DFT results

Crystal & Space group & Case & Theory & Volume [Å3/atom] \\
\hline
CuPt-type In$_{0.5}$Al$_{0.5}$P & - & - & DFT (PBE) & 23.5 \\
ZrMo$_3$N$_2$ & Amm2, #38 & external pressure of 15 GPa & DFT-LDA & 12.2 \\
ZnHg$_3$Cd$_2$Te$_6$ & P3m1, #156 & P3m1 configuration, 10% heteroatomic pairs & DFT (r2SCAN) & 34.3 \\
rock-salt MgSe & Fm-3m & - & DFT (r2SCAN) & 20.4 \\